We ran r2SCAN+rVV10 on BaAl2S4 [#125] (absolute temperature 600 K) and found that its frequency ω at which the normalized cumulative κL of 100 nm grains reaches 50% is 132 cm^-1 and its frequency ω at which the normalized cumulative κL of 100 nm grains reaches 90% is 272 cm^-1. We ran DFT-r2SCAN on Ca3(BO3)As [#194] and found that its position of the strongest Raman peak is 282 cm^-1, its area fraction of the most intense Raman line in per cent is 67, its absolute Raman efficiency of the dominant peak is 120 ×10⁻⁹ per cm per sr, its Raman scattering efficiency dS/dΩ summed over all modes is 180 ×10⁻⁹ per cm per sr and its average electronic dielectric constant is 4.75.